{"formula": "O vacancy near the interface of SiO₂ on the ±c polar faces of 4H-SiC", "case": "1.7 Å into amorphous SiO₂ from interface 2 (C face, (0001̄), of 4H-SiC), site bonded to 2 Si", "xc": "r2SCAN", "remark": "one site in one model; involves a charge that breaks a bond of the interface's own; the same calculation in HSE06 missed its lab check", "effective correlation energy U_eff at charge state 0 [eV]": 1.60, "effective correlation energy U_eff at charge state -1 [eV]": 1.06}